First-principles data

DFT (r2SCAN) run on O₃SiZn ilmenite finished: computed energy band gap = 4.7 eV
TM run on Ca₂CuSr (P4mm, no. 99) finished: computed energy band gap = 0.0 eV
hybrid DFT (HSE06) run on C₃GeSi₄ (Pmm2, no. 25), external pressure of 6 GPa (remark: doubtful: the cell isn't fully relaxed) finished: computed energy band gap = 0.0 eV
DFT (LDA) run on Cd₃MgOTe₃ (Pm, no. 6) finished: computed energy band gap = 0.0 eV
HSEsol run on GeSi (P4₃22, no. 95), under uniaxial strain of +2.4% in the [001] direction, other dimensions fixed finished: computed energy band gap = 0.9 eV [measured: Si0.5Ge0.5 (alloy, amorphous): optical gap = 1.45 eV (film, hydrogenated a-Si,Ge:H, about 50 at.% Ge, glow discharge, Tauc plot)]
LDA (VWN) run on Sc₂SeTe₂ (R3̄m, no. 166) (remark: doubtful: the gap is so narrow that the bands may be crossed or inverted) finished: computed energy band gap = 0.1 eV
DFT (PBEsol) run on CsLaSeTe (R3m, no. 160) finished: computed energy band gap = 1.6 eV
hybrid DFT (HSE06) run on AgAuCuSbSe4 (P222), on the lattice of AgAuCuSbTe4 finished: computed energy band gap = 0.0 eV